DFT results

When Sr2PdAgN (P4/mmm) is calculated with DFT (r2SCAN), the field gradient Vzz (N) is 1.93 ×10²¹ V/m², the field gradient's asymmetry (N) is 0.00, the quadrupole coupling size (N) is 0.955 MHz and the highest NQR line (N) is 0.716 MHz.
We ran DFT (r2SCAN) on RaPdO2 (Cmcm) and found that its field gradient Vzz (Ra) is -43.1 ×10²¹ V/m², its field gradient's asymmetry (Ra) is 0.64, its field gradient Vzz (O) is -11.5 ×10²¹ V/m², its field gradient's asymmetry (O) is 0.03, its quadrupole coupling size (O) is 7.11 MHz and its highest NQR line (O) is 2.13 MHz.
When LiTaO3 (R-3c) is calculated with DFT (r2SCAN), the field gradient Vzz (Li) is 0.25 ×10²¹ V/m², the field gradient's asymmetry (Li) is 0.00, the quadrupole coupling size (Li) is 0.242 MHz, the highest NQR line (Li) is 0.121 MHz, the field gradient Vzz (Ta) is -1.28 ×10²¹ V/m² and the field gradient's asymmetry (Ta) is 0.00.
We ran r²SCAN+rVV10 on InSb3S6 (P2_1/m) and found that its field gradient Vzz (In) is 17.2 ×10²¹ V/m², its field gradient's asymmetry (In) is 0.46, its quadrupole coupling size (In) is 322 MHz and its highest NQR line (In) is 52.7 MHz.
We ran DFT (r2SCAN) on LiAgZrF6 (P-31c) and found that its field gradient Vzz (Zr) is 4.67 ×10²¹ V/m², its field gradient's asymmetry (Zr) is 0.00, its quadrupole coupling size (Zr) is 19.9 MHz, its highest NQR line (Zr) is 5.96 MHz, its field gradient Vzz (F) is 2.84 ×10²¹ V/m² and its field gradient's asymmetry (F) is 0.72.
When Sr2Ag4In3Al (P-4m2) is calculated with DFT (r2SCAN), the field gradient Vzz (Sr) is 1.75 ×10²¹ V/m², the field gradient's asymmetry (Sr) is 0.14, the quadrupole coupling size (Sr) is 12.9 MHz, the highest NQR line (Sr) is 2.14 MHz, the field gradient Vzz (Al) is -1.07 ×10²¹ V/m² and the field gradient's asymmetry (Al) is 0.00.
When Pt3Zn (C2/m) is calculated with DFT (r2SCAN), the field gradient Vzz (Zn) is -3.05 ×10²¹ V/m², the field gradient's asymmetry (Zn) is 0.51, the quadrupole coupling size (Zn) is 9.01 MHz and the highest NQR line (Zn) is 2.58 MHz.
We ran DFT (r2SCAN) on MgAg3ZnGa (P2_1/m) and found that its field gradient Vzz (Mg) is -0.58 ×10²¹ V/m², its field gradient's asymmetry (Mg) is 0.33, its quadrupole coupling size (Mg) is 2.81 MHz, its highest NQR line (Mg) is 0.824 MHz, its field gradient Vzz (Zn) is -1.88 ×10²¹ V/m² and its field gradient's asymmetry (Zn) is 0.77.